First-principles data

[LAK] strontium gold indium nitride (Sr4AuInN2) (Amm2), +3.6% strain applied along the [100] axis: density of states within about 0.2 eV of the Fermi level = 0.179 states/eV per atom
[PBEsol] titanium molybdenum nitride (TiMoN2) (P-3m1), same cell size and shape as HfMoN2 (remark: doubtful): density of states within about 0.2 eV of the Fermi level = 0.294 states/eV per atom
[r²SCAN] platinum boride (Pt5B) (I4/mmm): density of states within about 0.2 eV of the Fermi level = 0.630 states/eV per atom
[WC] NiAs-type chromium monoantimonide: density of states within about 0.2 eV of the Fermi level = 0.525 states/eV per atom, mean Fermi velocity = 4.960 10⁵ m/s, spin polarisation near the Fermi level = 26.38 %, largest spin moment on one atom = 2.947 μB [lab value: ordered moment 2.7 μB (B8_1 (NiAs type), for Cr, given as 2S, below Neel point, neutron diffraction)]
[PBEsol] VZrCN (P4/mmm) (remark: doubtful): density of states within about 0.2 eV of the Fermi level = 0.618 states/eV per atom, mean Fermi velocity = 4.396 10⁵ m/s
[r²SCAN] Ti4TeSe3 (P-6m2), same cell size and shape as Ti4TeS3: density of states within about 0.2 eV of the Fermi level = 0.521 states/eV per atom
[PBE] Zr-Mo-Ni compound ZrMoNi6 (Pmm2): density of states within about 0.2 eV of the Fermi level = 0.817 states/eV per atom
[PBE] Co3PdSi4 (R3), at 4 GPa: density of states within about 0.2 eV of the Fermi level = 0.438 states/eV per atom
[rSCAN] rutile niobium(IV) oxide, at p = 4 GPa: density of states within about 0.2 eV of the Fermi level = 0.461 states/eV per atom
[PBE] manganese monotelluride (P63/mmc), at p = 1 GPa (remark: doubtful): density of states within about 0.2 eV of the Fermi level = 0.385 states/eV per atom
[SCAN] zirconium titanium silicide (ZrTiSi4) (Amm2), under biaxial strain of -3.6% in the (100) plane: density of states within about 0.2 eV of the Fermi level = 0.213 states/eV per atom
[TPSS] alpha-scandium, under biaxial strain of +0.75% in the (10-10) plane: density of states within about 0.2 eV of the Fermi level = 2.047 states/eV per atom, mean Fermi velocity = 2.242 10⁵ m/s